Calculations on O12Pa3Sr5 [P-62m, no. 189] with DFT (r2SCAN) yield a plasma frequency of 0.58 eV, a rms Fermi velocity of 0.79 ×10⁵ m/s, a resistivity times mean free path of 118 ×10⁻¹⁶ Ω m², a lowest plasma frequency of 0.10 eV, a highest plasma frequency of 1.00 eV and a resistivity times mean free path along best axis of 40.4 ×10⁻¹⁶ Ω m².
With DFT (r2SCAN), we obtain for Ir5Sc2Si2Zn [P4/mbm, no. 127] a plasma frequency of 3.08 eV, a rms Fermi velocity of 4.64 ×10⁵ m/s, a resistivity times mean free path of 26.4 ×10⁻¹⁶ Ω m², a lowest plasma frequency of 1.58 eV, a highest plasma frequency of 4.84 eV and a resistivity times mean free path along best axis of 11.5 ×10⁻¹⁶ Ω m².
Calculations on CIn2Ti4 [I41/amd, no. 141] with DFT (r2SCAN) yield a plasma frequency of 2.15 eV, a rms Fermi velocity of 2.66 ×10⁵ m/s, a resistivity times mean free path of 29.4 ×10⁻¹⁶ Ω m², a lowest plasma frequency of 2.11 eV, a highest plasma frequency of 2.23 eV and a resistivity times mean free path along best axis of 29.2 ×10⁻¹⁶ Ω m².
With DFT (r2SCAN), we obtain for Rh4Sn3Te [Pm, no. 6] a plasma frequency of 3.28 eV, a rms Fermi velocity of 5.92 ×10⁵ m/s, a resistivity times mean free path of 28.1 ×10⁻¹⁶ Ω m², a lowest plasma frequency of 2.22 eV, a highest plasma frequency of 4.45 eV and a resistivity times mean free path along best axis of 15.8 ×10⁻¹⁶ Ω m².
With r2SCAN+rVV10, we obtain for AgCl5Cs2Rb [Cmc21, no. 36] a plasma frequency of 1.54 eV, a rms Fermi velocity of 2.55 ×10⁵ m/s, a resistivity times mean free path of 71.8 ×10⁻¹⁶ Ω m², a lowest plasma frequency of 0.13 eV, a highest plasma frequency of 2.43 eV and a resistivity times mean free path along best axis of 40.1 ×10⁻¹⁶ Ω m².
Calculations on Y2IrSn [P21/m] with DFT (r2SCAN) yield a plasma frequency of 2.64 eV, a rms Fermi velocity of 4.09 ×10⁵ m/s, a resistivity times mean free path of 30.4 ×10⁻¹⁶ Ω m², a lowest plasma frequency of 1.86 eV, a highest plasma frequency of 3.58 eV and a resistivity times mean free path along best axis of 17.4 ×10⁻¹⁶ Ω m².
With DFT (r2SCAN), we obtain for Ag4Au5Sn [P4/mmm] a plasma frequency of 6.77 eV, a rms Fermi velocity of 11.0 ×10⁵ m/s, a resistivity times mean free path of 12.3 ×10⁻¹⁶ Ω m², a lowest plasma frequency of 6.56 eV, a highest plasma frequency of 7.17 eV and a resistivity times mean free path along best axis of 11.5 ×10⁻¹⁶ Ω m².
With r2SCAN+rVV10, we obtain for Gd2SbI2 [P-3m1] a plasma frequency of 2.81 eV, a rms Fermi velocity of 5.55 ×10⁵ m/s, a resistivity times mean free path of 34.9 ×10⁻¹⁶ Ω m², a lowest plasma frequency of 0.57 eV, a highest plasma frequency of 3.42 eV and a resistivity times mean free path along best axis of 23.6 ×10⁻¹⁶ Ω m².
With DFT (r2SCAN), we obtain for F6InSn [Fm-3m, no. 225] a plasma frequency of 2.88 eV, a rms Fermi velocity of 5.89 ×10⁵ m/s and a resistivity times mean free path of 35.7 ×10⁻¹⁶ Ω m².
Calculations on AuBiPt [F-43m, no. 216] with DFT (r2SCAN) yield a plasma frequency of 6.24 eV, a rms Fermi velocity of 9.45 ×10⁵ m/s and a resistivity times mean free path of 11.9 ×10⁻¹⁶ Ω m².
Calculations on LiNiPa2S5 [Cmc21, no. 36] with DFT (r2SCAN) yield a plasma frequency of 1.10 eV, a rms Fermi velocity of 1.35 ×10⁵ m/s, a resistivity times mean free path of 64.8 ×10⁻¹⁶ Ω m², a lowest plasma frequency of 0.72 eV, a highest plasma frequency of 1.41 eV and a resistivity times mean free path along best axis of 38.7 ×10⁻¹⁶ Ω m².
With DFT (r2SCAN), we obtain for InMgSr2 [P4/mmm, no. 123] a plasma frequency of 3.38 eV, a rms Fermi velocity of 5.56 ×10⁵ m/s, a resistivity times mean free path of 26.5 ×10⁻¹⁶ Ω m², a lowest plasma frequency of 2.54 eV, a highest plasma frequency of 4.63 eV and a resistivity times mean free path along best axis of 16.1 ×10⁻¹⁶ Ω m².